Q: What does DFT-r2SCAN give for the (11$\bar{2}$0) surface plane of rhombohedral gold indium tin antimonide (AuIn$_2$Sn$_2$Sb) in R$\bar{3}$m, #166 (film thickness 5.4 Å)?
A: The E$_{vac}$ − E$_F$ is 4.00 eV.

Q: What does rev-vdW-DF2 give for the (010) surface plane of monoclinic rubidium lutetium fluoride (Rb$_3$LuF$_6$) in C2/m, #12 (film thickness 13.1 Å)?
A: The ionization potential (IP) is 6.50 eV.